DFT results

Q: What does PBEsol on r²SCAN geometries give for the model's only Ti atom bonded to five N in the electrode in a stack of metal-insulator-metal stack of monoclinic (010) HfO₂ with (001) TiN electrodes (remark: atoms' shifts narrowly missed their lab check; one small model of the interface; the stack has a lower, rebuilt form)?
A: The Ti 2p binding-energy shift in the initial-state approximation with respect to the mean peak position in the electrode interior is -0.10 eV.